Simulation summary

Within HSE06, a neutral Si-on-Sn antisite defect (Si_Sn) in SnSi3 (Pmmn, #59) (32-atom host supercell) is found to have a calculated widest gap in the density of states around E_F of 0.869 eV and a calculated gap between the highest occupied and lowest unoccupied levels of 0.869 eV.
Within PBEsol, a neutral Pt-on-Au antisite defect (Pt_Au) in Ca2PtAu (Amm2, #38) (supercell size: 24 atoms, reference: pure elements) is found to have a ΔE_f of -0.08 eV.